First-principles data

r2SCAN predicts that an As_{O} center in quartz (silicon dioxide) [P3_221, no. 154] has an unpaired electron number in the q = +4 state of 1, an unpaired electron number in the q = +3 state of 0.0, an unpaired electron number in the q = +2 state of 1, an unpaired electron number in the q = +1 state of 0.0, an unpaired electron number in the q = 0 state of 1 and an unpaired electron number in the q = -1 state of 0.0.
transition-state theory on r²SCAN+rVV10 (no better than guessing on published processes) gives the initial uptake of HfI4 with no inhibitor on Si(100)-(2×1) with H-Si-Si-H dimers versus OH-terminated amorphous SiO2 (4.1 groups/nm²) (precursor pressure of 10 Pa) (remark: this method missed its lab check on sticking probabilities; first steps on ideal surfaces, not a film's selectivity; one patch of a glass that a learned potential made; the limits are for a further step that takes 1 s or no time; the reference surface relaxed to a lower form; the slab has a lower form; this approach missed its lab check on selectivity) a lower limit on log10 of the uptake rate on H-terminated Si normalized to that on SiO2 at 150 °C of -21.3, a lower limit on log10 of the uptake rate on H-terminated Si normalized to that on SiO2 at 250 °C of -18.2, a lower limit on log10 of the uptake rate on H-terminated Si normalized to that on SiO2 at 350 °C of -16.2, an upper bound on log10 of the ratio of the uptake rate on H-terminated Si to that on SiO2 at 150 °C of -12.9, an upper bound on log10 of the ratio of the uptake rate on H-terminated Si to that on SiO2 at 250 °C of -11.5 and an upper bound on log10 of the ratio of the uptake rate on H-terminated Si to that on SiO2 at 350 °C of -10.5.
PBEsol predicts that w-GaN:Sc with Sc at 50% of cation sites, located in every other (0001) cation plane (relaxed lattice, Ga24Sc24N48 simulation cell) (remark: not checked against measurements) has a longitudinal wave velocity along the c axis at constant electric displacement of 6.79 km s⁻¹.
r²SCAN on r²SCAN+rVV10 geometries gives a surface N atom (bonded to H and Si, and to Ge of the adsorbate; accepting an H bond from N; 0.1 Å below the adsorbate-free surface's top heavy atom) beside intact adsorbed GeCl4 on (0001) face of beta-Si3N4 bearing 6.0 NH2 and 6.0 NH species per square nanometre (surface concentration Γ = 0.67 nm⁻²) (remark: a bond of the surface opens) a Bader atomic charge q(N) in the electronic ground state of -1.71 e and a Bader charge on N in the core-hole state, including the charge of the hole of -1.45 e.